When Ge2Nb2O7 (P21) is calculated with r2SCAN, the E_f(V_O) at the surface is 4.58 eV. When O30 Po1 W9 (P-1) is calculated with r2SCAN+U, the E_f(V_O) at the surface is 3.99 eV. When Ni2TiSi2O8 (Pc) (element: O) is calculated with r2SCAN+U, the E_f(V_O) at the surface is 4.59 eV. When O7 Pa1 Si1 V1 (P213) (element: O) is calculated with r2SCAN, the E_f(V_O) at the surface is 3.33 eV. We ran r2SCAN+U on Fe2O3 (Imma) (element: O) and found that its E_f(V_O) at the surface is 2.60 eV. When Sr4CuO6 (C2/c) (element: O) is calculated with r2SCAN, the E_f(V_O) at the surface is 0.93 eV. When Mo1 O6 Te1 (P21/c) (element: O) is calculated with r2SCAN+U, the E_f(V_O) at the surface is -0.09 eV. We ran r2SCAN+U on In5 Ni1 O24 V6 (P-1) (element: O) and found that its E_f(V_O) at the surface is -0.38 eV.